## pentaniobium trisilicide (Nb5Si3) in Fmmm, zinc substituting for niobium (ZnNb) (site 3 of 3), 1 in 20
PBEsol results
N(E) within ~0.4 eV of EF: 0.404 states/eV per atom

## AlInS2Te in Cm
r2SCAN+D3(BJ) results
reciprocal of the direction-averaged inverse hole effective mass: 0.521 m₀
arithmetic mean of the Voigt and Reuss shear moduli: 17.47 GPa
polycrystalline Young's modulus (Hill): 44.67 GPa
energy of mixing ΔE_mix (reference states: InAlS3 and InAlTe3, both in space group Cmc21): 56.19 meV atom⁻¹
Poisson's ratio (Hill): 0.278

## HLaO(11-20) surface in R-3m, 10.0 Å film
optB86b-vdW results
remark: doubtful: it includes the strain energy of another functional's geometry
surface energy σ: 1.03 J/m2

## Cu2O2ScSe2Y in P4mm, calcium substituting for yttrium (CaY), 1 in 4
r2SCAN results
calculated widest band gap in the vicinity of the Fermi level: 1.370 eV
calculated electronic gap between occupied and empty levels: 0.000 eV